First-principles data

r2SCAN meta-GGA gives Ca3 Sr4 Zn1 (space group P4/mmm, No. 123) an average Sr Bader charge of 0.94 e, an average Ca Bader charge of -0.65 e and an average Zn Bader charge of -1.71 e.

r2SCAN meta-GGA gives Nb2NiSi2 (space group Immm) an average Nb Bader charge of 1.05 e, an average Ni Bader charge of -0.81 e and an average Si Bader charge of -0.64 e.

r2SCAN meta-GGA predicts that Al2 Y5 (space group Ibam, No. 72) has an average Y Bader charge of 1.01 e and an average Al Bader charge of -2.52 e.

r2SCAN meta-GGA gives Cr1 Ru1 V1 (space group Amm2, No. 38) an average V Bader charge of 0.91 e, an average Cr Bader charge of 0.26 e and an average Ru Bader charge of -1.17 e.

r2SCAN meta-GGA predicts that Bi1 P1 Rh1 (space group P2_1/c, No. 14) has an average Rh Bader charge of -0.27 e, an average Bi Bader charge of 0.48 e and an average P Bader charge of -0.21 e.

r2SCAN meta-GGA gives Ga1 Pt1 Sr1 (space group P6_3/mmc, No. 194) an average Sr Bader charge of 1.41 e, an average Pt Bader charge of -1.54 e and an average Ga Bader charge of 0.13 e.

r2SCAN meta-GGA predicts that B4 Ca2 Co5 (space group Fmmm, No. 69) has an average Ca Bader charge of 1.35 e, an average Co Bader charge of -0.17 e and an average B Bader charge of -0.46 e.

r2SCAN+rVV10 predicts that Ag2 Br2 Hg1 Se1 (space group Cmc2_1, No. 36) has an average Ag Bader charge of 0.46 e, an average Hg Bader charge of 0.47 e, an average Se Bader charge of -0.33 e and an average Br Bader charge of -0.53 e.

r2SCAN meta-GGA predicts that ZrPt6Cu5 (space group Cmmm) has an average Zr Bader charge of 1.91 e, an average Pt Bader charge of -0.59 e and an average Cu Bader charge of 0.33 e.

r2SCAN+U gives O17 Rb4 Si4 U3 (space group C2/m, No. 12) an average Rb Bader charge of 0.89 e, an average U Bader charge of 2.85 e, an average Si Bader charge of 3.31 e and an average O Bader charge of -1.49 e.

r2SCAN meta-GGA predicts that Ca2 Mg1 Se4 Y1 (space group P2/m, No. 10) has an average Ca Bader charge of 1.44 e, an average Y Bader charge of 1.80 e, an average Mg Bader charge of 1.69 e and an average Se Bader charge of -1.59 e.

r2SCAN meta-GGA gives ordered Mg0.5Hg0.5O (space group C2/c, No. 15) an average Mg Bader charge of 1.76 e, an average Hg Bader charge of 0.83 e and an average O Bader charge of -1.30 e.

r2SCAN meta-GGA predicts that Y3Cu4Al7 (space group C2/m) has an average Y Bader charge of 1.58 e, an average Cu Bader charge of -1.38 e and an average Al Bader charge of 0.11 e.

r2SCAN+rVV10 predicts that Cl1 I1 Tl1 (space group I4/mmm, No. 139) has an average Tl Bader charge of 0.72 e, an average I Bader charge of -0.05 e and an average Cl Bader charge of -0.67 e.

r2SCAN+rVV10 gives Ir3 La8 Se1 Te4 (space group R-3m, No. 166) an average La Bader charge of 1.54 e, an average Ir Bader charge of -1.95 e, an average Te Bader charge of -1.27 e and an average Se Bader charge of -1.38 e.

r2SCAN meta-GGA predicts that Ag5 P1 S4 Te2 (space group Amm2, No. 38) has an average Ag Bader charge of 0.37 e, an average P Bader charge of 1.41 e, an average Te Bader charge of -0.21 e and an average S Bader charge of -0.71 e.